| Formula | Space group | Method | Longitudinal speed of sound [km/s] | Transverse speed of sound [km/s] | Debye temperature [K] |
|---|---|---|---|---|---|
| GdAgGe | P-62m | PBEsol | 4.20 | 2.40 | 289 |